Simulation summary

Within r²SCAN+rVV10, PdCo2FeN (P4/mmm) is found to have a magnetic moment per atom of 1.33 Bohr magnetons per atom.

ordered MgSi0.5Ge0.5P0.5Sb1.5 (P1) was studied in PET-OMAD-S (machine-learned potential), where its G_Hill equals 19.51 GPa, its E_VRH equals 51.59 GPa, its max. Γ phonon freq. (computed cell) equals 427.4 cm^-1, its alloy formation enthalpy from the C2 parent compounds Mg2Si2PSb3 and Mg2Ge2PSb3 equals -0.142 meV per atom, its Hill-averaged Poisson ratio equals 0.322 and its longitudinal wave speed cL in a polycrystal equals 4.272 km s⁻¹.

Within r²SCAN+rVV10, ordered SnS0.5Te0.5 (R-3m) (external pressure of 2 GPa) is found to have a ρ_calc of 6.169 g cm⁻³, an average nearest-neighbor distance ⟨dNN⟩ of 2.940 Å and a mean distance between the Sn site and its first-shell neighbors of 2.958 Å.

Within PET-OMat-S (machine-learned potential), Al2LuSi2 (P-3m1) (+1.6% biaxial strain parallel to (0001), zero out-of-plane strain) is found to have an energy difference ΔE with respect to the unstrained lattice of 5.749 meV per atom and a mean in-plane stress σ∥ (positive = tensile) of 2.904 GPa.